compound; space group; system; functional; result
rhombohedral Rh2O3; No. 167; temperature: 300; hybrid DFT (HSE06); BTE-predicted c-direction phonon thermal conductivity κ_ph at 300 K in HSE06 86.10 W m⁻¹ K⁻¹
(010) monoclinic MoLaO4 surface; No. 15; -; r²SCAN+rVV10; ionization potential (IP) 3.9 eV
MgZnSn2Sb4; I-4; (121) surface; r²SCAN+rVV10; surface energy per unit area 0.6 J m-2
Y4Zr3O12; P-1; -; r²SCAN+rVV10; "shear modulus of elasticity 81 GPa; E-modulus 211 GPa"
monoclinic SnCu2Se2S; No. 9; -; DFT (r2SCAN); "ρ 5.45 g/cc; E_compound − E_competing phases 31 meV per atom; atomization energy per atom 3.53 eV per atom"
IrZn; P-6m2; -; the Boltzmann equation for a metal (r²SCAN, scaled by Ziman's formula, with PBEsol's spin-orbit correction); phonon-limited resistivity at 77 K from the Ziman formula (r2SCAN, including any spin-orbit correction) 1.84 μΩ·cm
hexagonal Ga12BaO19; No. 186; -; DFT (r2SCAN); cell volume per atom 10 Å3/atom
Cu3Cr4Se8; Imm2; -; DFT (r2SCAN); "ρ 5.84 g/cc; E_compound − E_competing phases 19 meV per atom; atomization energy per atom 3.70 eV per atom; N(E_F) 0.30 per eV per atom"